1. Sn2ZnZr (P4/mmm, No. 123): PBEsol elastic constant C13 76.99 GPa, elastic constant C33 121.4 GPa, elastic constant C44 39.90 GPa, Poisson's ratio (Hill average) 0.396
2. CdCsP (P63/mmc, No. 194): PBEsol elastic constant C13 9.75 GPa, elastic constant C33 43.23 GPa, elastic constant C44 13.51 GPa, Poisson's ratio (Hill average) 0.241, longitudinal speed of sound in a polycrystal 3.473 km/s, transverse speed of sound in a polycrystal 2.028 km/s
3. CuInSn2 (P4/mmm, No. 123): PBEsol elastic constant C13 60.34 GPa, elastic constant C33 60.74 GPa, elastic constant C44 11.46 GPa, Poisson's ratio (Hill average) 0.460
4. La2O6PbSn (R-3, No. 148): LDA elastic constant C13 48.50 GPa, elastic constant C33 120.0 GPa, elastic constant C44 33.79 GPa, Poisson's ratio (Hill average) 0.319, longitudinal speed of sound in a polycrystal 4.554 km/s, transverse speed of sound in a polycrystal 2.348 km/s